Computed values

r2SCAN+rVV10 gives tetragonal (P4mm) PbTiO$_3$(001) sandwiched between short-circuited Pt(001) electrodes (17 cation planes thick, ending in PbO, fcc Pt strained to fit the film, abrupt single-domain model, with Sr in place of all the outermost cations at its top interface, polarized toward the top interface, at the interface that the polarization points away from) (remark: not checked against measurements) an areal density of O(film)–Pt(electrode) contacts of 6.6 per nm², a min. contact length (film O to electrode Pt) of 2.03 Å, a mean contact distance between the film's oxygen and the electrode's platinum atoms of 2.03 Å, an areal density of Pb(film)–Pt(electrode) contacts of 6.6 per nm², a min. contact length (film Pb to electrode Pt) of 2.73 Å and a mean contact distance between the film's lead and the electrode's platinum atoms of 2.73 Å.